{"compound": "mercury zinc sulfide (Hg2Zn5S7)", "space_group": "I-4m2, tetragonal", "method": "PBEsol", "remark": "without LO-TO splitting", "highest Γ-point phonon frequency [cm⁻¹]": 323}
{"compound": "SnCd2STe2", "space_group": "C2/m, monoclinic", "method": "HSE06", "density of states within about 0.4 eV of the Fermi energy [states/eV per atom]": 0.090}
{"compound": "TiNb3SSe7", "space_group": "Pm", "method": "HSE06+D3(BJ)", "remark": "doubtful: a missing or small moment may come from starting with too little spin, or none", "magnetic moment per atom [μB/atom]": 0.08}
{"compound": "lead cadmium selenide (PbCd4Se5)", "space_group": "I4/mmm, tetragonal", "method": "PET-MAD-S 1.6 (machine-learned potential)", "lowest q = 0 optical phonon frequency ν_opt (minus sign if imaginary) [cm⁻¹]": 30.13}